| Compound | Case | Method | Remark | Result |
|---|---|---|---|---|
| the reaction Ru(C2H5)Cp(CO)2* → RuCp(CO)2* + C2H5* on Ru(10-15) precovered with 1.8 (Cp) per nm² | 1.69 nm² cell | harmonic transition-state theory on rev-vdW-DF2 | this method missed its lab check on clean surfaces' barriers; the barrier may be far too high, as the path may not begin at the reactant's lowest pose; may be too fast, as any rise to the separated fragments isn't counted | log10 of the forward rate constant in s⁻¹ at 200 °C 2.6; log10 of the forward rate constant in s⁻¹ at 300 °C 4.4; log10 of the forward rate constant in s⁻¹ at 400 °C 5.6; log₁₀ of the reaction probability per gas-surface collision at 300 °C, without blocking by the layer 0.0 |
| the reaction Ni(CH3CH(CH2)CH3)Cl* → Ni(CH3C(CH2)CH3)Cl* + H* on Al-terminated Ni2Al3(10-11) | - | harmonic transition-state theory on optB88-vdW//rev-vdW-DF2 | the same calculation in rev-vdW-DF2 missed its lab check on barriers; the barrier may be too low, as DFT didn't follow the whole path | log10 of the forward rate constant in s⁻¹ at 200 °C 9.6; log10 of the forward rate constant in s⁻¹ at 300 °C 10.1; log10 of the forward rate constant in s⁻¹ at 400 °C 10.5; log10 of the reverse rate constant in s⁻¹ at 300 °C, per site at unit coverages 8.4 |